{"compound": "TaW5B2H", "space_group": "Amm2", "method": "r2SCAN", "ΔHf [eV atom⁻¹]": -0.17}